Calculated properties

With r²SCAN, we obtain for an O atom (bonded to 3 Ga; 3.67 Å from the defect) at interstitial H (charge +1; as a hydroxyl; nearest metals Ga at 2.4 Å, Ga at 2.5 Å, Ga at 2.7 Å, Ga at 3.1 Å and Ga at 3.3 Å) in amorphous Ga2O3 (remark: not checked against measurements; a learned potential made the glass; includes a lasting rearrangement of the glass; without the cell's charged background, about 0.2 eV higher per unit of positive charge; with the core hole its sign may differ) an initial-state ΔBE(O 1s) vs. the O mean in the defect-free film of -0.09 eV and an O 1s binding energy shift in the initial-state approximation, relative to the same atom without the defect of -0.31 eV.

Calculations on gaseous MoCl4(PMe3)⁻ (quartet, anion of: tetrachloro(trimethylphosphine)molybdenum) with B2GP-PLYP-D3(BJ)//ωB97X-D3(BJ) (remark: the doublet is spin-contaminated, so the true gap may differ much) yield an E_el(doublet) − E_el(quartet) of 0.54 eV.

With rev-vdW-DF2, we obtain for TiCpCl3 adsorbed on Al-terminated γ-TiAl(110) a minimum bond length from adsorbed-species chlorine to surface aluminum of 2.45 Å, a maximum Ti–C bond distance in the adsorbate of 2.38 Å, a maximum C-C bond length within the adsorbate of 1.42 Å and a maximum Ti–Cl bond distance in the adsorbate of 2.38 Å.

Calculations on the dissociation of ScBr2(NH2) into ScBr(NH2) and Br in the gas phase with B2GP-PLYP-D3(BJ)//ωB97X-D3(BJ) (remark: not checked against measurements) yield a bond strength (BDE, 0 K) of 4.75 eV.